First-principles data

Compound  Functional  Remark  Maximum possible log10 k∞ at 200 °C, k∞ in s⁻¹  Maximum possible log10 k∞ at 300 °C, k∞ in s⁻¹  Maximum possible log10 k∞ at 400 °C, k∞ in s⁻¹
the gas-phase reaction Si(SiMe3)F3 → SiF3 + SiMe3  a collision-limit estimate on PBE0-D3(BJ)  not checked against measurements  -19.4  -12.7  -7.9
gas-phase reaction [ScMe3]2 → 2 ScMe3  a collision-limit estimate on r2SCAN-D4//PBE0-D3(BJ)  not checked against measurements  -3.3  0.8  3.7